Experiment gives BiF3 (cubic, Fm-3m) a density of 8.3 g/cm³ (298 K). Experiment gives BiF3 (phase not stated) a cohesive energy of 3.47 eV per atom (heats of formation). Calculations on orthorhombic bismuth(III) fluoride with DFT-r2SCAN yield a density of 7.93 g/cm³ and a cohesive energy of 3.84 eV/atom. With r2SCAN+rVV10, we obtain for BiLi2O2I (space group Pmm2) a density of 5.61 g/cm³ and a cohesive energy of 3.65 eV/atom. Calculations on In2VTe4 (space group P-3m1) with r2SCAN+rVV10 (remark: the magnetic order is undecided) yield a largest atomic moment of 2.60 μB, a magnetisation of 0.00 T and a lead of parallel spins over the best other order of -1 meV per magnetic atom. Calculations on VSiO3 (space group R-3) with DFT-r2SCAN yield a largest atomic moment of 2.02 μB, a magnetisation of 0.00 T and a lead of parallel spins over the best other order of -450 meV per magnetic atom.